Simulation summary

r²SCAN predicts that a tungsten-on-calcium substitution (W<sub>Ca</sub>) in fluorite CaF<sub>2</sub> has a distance from the W atom to its nearest neighbour, F (charge +4) of 1.90 Å, a displacement of the W atom from the lattice site (charge +4) of 0.03 Å, a distance from the W atom to its nearest neighbour, F (charge +3) of 1.99 Å, a displacement of the W atom from the lattice site (charge +3) of 0.03 Å, a distance from the W atom to its nearest neighbour, F (charge +2) of 2.10 Å and a displacement of the W atom from the lattice site (charge +2) of 0.00 Å. r²SCAN gives tungsten at an interstitial site (W<sub>i</sub>) in α-AlF<sub>3</sub> (R-3c, No. 167) (remark: this charge state isn't settled) a distance from the W atom to its nearest neighbour, F (charge +5) of 1.93 Å, a distance from the W atom to its nearest neighbour, F (charge +4) of 1.98 Å, a distance from the W atom to its nearest neighbour, F (charge +3) of 2.08 Å, a distance from the W atom to its nearest neighbour, F (charge +2) of 2.04 Å, a distance from the W atom to its nearest neighbour, F (charge +1) of 2.12 Å and a distance from the W atom to its nearest neighbour, F (charge 0) of 2.02 Å.